[r²SCAN] amorphous InGaZnO4 (cooled at 3 K/ps), Ga atom (bonded to 5 O; 2.45 Å from the defect) at interstitial H (charge -1; as a hydroxyl; nearest metals In at 2.3 Å, Ga at 2.5 Å, In at 2.5 Å, Ga at 2.8 Å and Zn at 3.0 Å) (remark: not checked against measurements; a learned potential made the glass; metals trap two of the electrons, and in HSE06 such forms are almost never as stable as charge +1; without the cell's charged background, about 0.2 eV higher per unit of positive charge; with the core hole its sign may differ): initial-state gallium 1s core-electron binding energy minus its mean value in the film without defects = 0.38 eV, initial-state Ga 1s core-level binding energy shift relative to the same atom in the defect-free structure = 0.30 eV
[r²SCAN] Ga2O3 (amorphous), Ga atom (bonded to 4 O; 3.99 Å from the defect) at interstitial H (charge +1; as a hydroxyl; nearest metals Ga at 2.3 Å, Ga at 2.4 Å, Ga at 2.4 Å, Ga at 2.8 Å and Ga at 3.0 Å) (remark: not checked against measurements; a learned potential made the glass; without the cell's charged background, about 0.2 eV higher per unit of positive charge; with the core hole its sign may differ): initial-state gallium 1s core-electron binding energy minus its mean value in the film without defects = 0.32 eV, initial-state Ga 1s core-level binding energy shift relative to the same atom in the defect-free structure = 0.06 eV
[r²SCAN] amorphous In-Ga-Zn-O (In:Ga:Zn = 1:2:1), Ga atom (bonded to 4 O; 3.93 Å from the defect) at interstitial H (charge -1; as H on metal; nearest metals Zn at 1.7 Å, In at 2.0 Å, In at 2.6 Å, Zn at 3.0 Å and Ga at 3.1 Å) (remark: not checked against measurements; a learned potential made the glass; usually not the lowest form at this charge; without the cell's charged background, about 0.2 eV higher per unit of positive charge; with the core hole its sign may differ): initial-state gallium 1s core-electron binding energy minus its mean value in the film without defects = -0.41 eV, initial-state Ga 1s core-level binding energy shift relative to the same atom in the defect-free structure = -0.15 eV